DFT results

Compound  Space group  Theory  Result
monoclinic K2Ag(CO3)2  C2/m, monoclinic  r²SCAN  bulk elastic modulus 32 GPa
Li4FeSbTe2O12  P1  r²SCAN+U  hole mass m_h at 7 degrees from [110] 2.6 m₀; hole mass m_h at 10 degrees from [1−10] 16 m₀